Simulation summary

perovskite-phase SrTiO3 with 1 aluminum substituted for titanium and 1 hydrogen interstitial for every 4 formula units, lowest arrangement found, stress-free, space group P1, pseudocubic axes a ≤ b ≤ c by LDA (remark: not checked against measurements; omits the quantum motion that keeps real SrTiO3 non-polar; includes local shifts around the defects) => average a-axis polar displacement of titanium atoms 0.055 Å, mean polar off-centring of titanium along the b axis 0.005 Å, avg. Ti polar shift ∥ c 0.101 Å
perovskite (SrTiO3)_4 cell with Ga occupying 1 and Ta occupying 1 of the Ti positions, lowest arrangement found, stress-free, space group P4, pseudocubic axes a ≤ b ≤ c by r2SCAN+rVV10 (remark: not checked against measurements; functionals disagree on whether it's polar; omits the quantum motion that keeps real SrTiO3 non-polar; includes local shifts around the defects) => average a-axis polar displacement of titanium atoms 0.000 Å, mean polar off-centring of titanium along the b axis 0.000 Å, avg. Ti polar shift ∥ c 0.056 Å
anatase TiO2 with 2 Y for Ti and 2 interstitial H in 8 formula units, lowest arrangement found, stress-free, space group P1, the ideal anatase cell's axes a ≤ b by r2SCAN+rVV10 (remark: not checked against measurements; the anatase cell is partly reconstructed; includes local shifts around the defects) => average a-axis polar displacement of titanium atoms 0.024 Å, mean polar off-centring of titanium along the b axis 0.034 Å, avg. Ti polar shift ∥ c 0.049 Å, P_ion (formal charges) 11.5 μC/cm²
rutile TiO2 supercell (16 formula units) containing 2 interstitial H plus 1 Ba substituting for Ti, lowest arrangement found, stress-free, space group P1, the ideal rutile cell's axes a ≤ b by LDA (remark: not checked against measurements; the rutile cell is partly reconstructed; the rutile cell can't hold a distortion that may lower it; undoped rutile TiO2 comes out much too soft; includes local shifts around the defects) => average a-axis polar displacement of titanium atoms 0.061 Å, mean polar off-centring of titanium along the b axis 0.048 Å, avg. Ti polar shift ∥ c 0.018 Å
rutile TiO2 with 1 In for Ti and 1 interstitial H in 8 formula units, lowest arrangement found, stress-free, space group P1, the ideal rutile cell's axes a ≤ b by LDA (remark: not checked against measurements; undoped rutile TiO2 comes out much too soft; includes local shifts around the defects) => average a-axis polar displacement of titanium atoms 0.049 Å, mean polar off-centring of titanium along the b axis 0.012 Å, avg. Ti polar shift ∥ c 0.010 Å, P_ion (formal charges) 8.7 μC/cm²
rutile TiO2 with 1 Zr for Ti in 8 formula units, (101) film clamped to the lattice of SnO2, space group P1, the ideal rutile cell's axes by r2SCAN+rVV10 (remark: not checked against measurements; for one orientation of the dopants; undoped rutile TiO2 comes out much too soft; includes local shifts around the defects) => average a-axis polar displacement of titanium atoms 0.032 Å, mean polar off-centring of titanium along the b axis 0.024 Å, avg. Ti polar shift ∥ c 0.011 Å
perovskite BaTiO3 with 2 substitutional La_Ba and 1 V_Ba in 8 formula units, lowest arrangement found, stress-free, space group Cm, pseudocubic axes a ≤ b ≤ c by LDA (remark: not checked against measurements; functionals disagree on how polar it is; includes local shifts around the defects) => average a-axis polar displacement of titanium atoms 0.036 Å, mean polar off-centring of titanium along the b axis 0.022 Å, avg. Ti polar shift ∥ c 0.022 Å
perovskite (SrTiO3)_8 cell with Y occupying 1 and Ta occupying 1 of the Ti positions, lowest arrangement found, stress-free, space group P1, pseudocubic axes a ≤ b ≤ c by GGA-PBEsol (remark: not checked against measurements; omits the quantum motion that keeps real SrTiO3 non-polar; includes local shifts around the defects) => average a-axis polar displacement of titanium atoms 0.079 Å, mean polar off-centring of titanium along the b axis 0.083 Å, avg. Ti polar shift ∥ c 0.144 Å
Ruddlesden-Popper-type Sr3Ti2O7 with calcium substituting for 2 of the strontium atoms in 2 formula units, lowest arrangement found, stress-free, space group Cc, the ideal Ruddlesden-Popper cell's axes a ≤ b by LDA (remark: not checked against measurements; includes local shifts around the defects) => average a-axis polar displacement of titanium atoms 0.037 Å, mean polar off-centring of titanium along the b axis 0.037 Å, avg. Ti polar shift ∥ c 0.007 Å
rutile TiO2, (100) film clamped to the lattice of WO2, space group C2, the ideal rutile cell's axes by GGA-PBEsol (remark: not checked against measurements; undoped rutile TiO2 comes out much too soft) => average a-axis polar displacement of titanium atoms 0.000 Å, mean polar off-centring of titanium along the b axis 0.000 Å, avg. Ti polar shift ∥ c 0.002 Å, P_ion (formal charges) 0.4 μC/cm²
rutile TiO2 with 1 Be for Ti and 2 F for O in 8 formula units, lowest arrangement found, stress-free, space group Cm, the ideal rutile cell's axes a ≤ b by LDA (remark: not checked against measurements; undoped rutile TiO2 comes out much too soft; includes local shifts around the defects) => average a-axis polar displacement of titanium atoms 0.031 Å, mean polar off-centring of titanium along the b axis 0.001 Å, avg. Ti polar shift ∥ c 0.000 Å
Zr-doped SrTiO3 perovskite (1 Zr replacing Ti per 4 f.u.), stress-free, space group P1, pseudocubic axes a ≤ b ≤ c by GGA-PBEsol (remark: not checked against measurements; omits the quantum motion that keeps real SrTiO3 non-polar; includes local shifts around the defects) => average a-axis polar displacement of titanium atoms 0.048 Å, mean polar off-centring of titanium along the b axis 0.049 Å, avg. Ti polar shift ∥ c 0.095 Å
rutile-structured TiO2 with 2 scandium substituted for titanium and 1 missing oxygen atom per 8 formula units, lowest arrangement found, stress-free, space group Imm2, the ideal rutile cell's axes a ≤ b by GGA-PBEsol (remark: not checked against measurements; undoped rutile TiO2 comes out much too soft; includes local shifts around the defects) => average a-axis polar displacement of titanium atoms 0.057 Å, mean polar off-centring of titanium along the b axis 0.057 Å, avg. Ti polar shift ∥ c 0.000 Å, P_ion (formal charges) 8.0 μC/cm²
rutile TiO2 codoped with 2 Al_Ti and 1 Mo_Ti per 8 f.u., lowest arrangement found, stress-free, space group Imm2, the ideal rutile cell's axes a ≤ b by LDA (remark: not checked against measurements; undoped rutile TiO2 comes out much too soft; includes local shifts around the defects) => average a-axis polar displacement of titanium atoms 0.012 Å, mean polar off-centring of titanium along the b axis 0.012 Å, avg. Ti polar shift ∥ c 0.000 Å
(Ba, Ta) co-doped anatase TiO2 (1 Ba_Ti + 2 Ta_Ti in 16 f.u.), lowest arrangement found, stress-free, space group P1, the ideal anatase cell's axes a ≤ b by GGA-PBEsol (remark: not checked against measurements; includes local shifts around the defects) => average a-axis polar displacement of titanium atoms 0.018 Å, mean polar off-centring of titanium along the b axis 0.010 Å, avg. Ti polar shift ∥ c 0.005 Å
SrTiO3 perovskite with 2 Er on Ti sites and 1 oxygen vacancy per 4 f.u., lowest arrangement found, stress-free, space group Pm, pseudocubic axes a ≤ b ≤ c by GGA-PBEsol (remark: not checked against measurements; omits the quantum motion that keeps real SrTiO3 non-polar; includes local shifts around the defects) => average a-axis polar displacement of titanium atoms 0.030 Å, mean polar off-centring of titanium along the b axis 0.054 Å, avg. Ti polar shift ∥ c 0.000 Å, P_ion (formal charges) 2.4 μC/cm²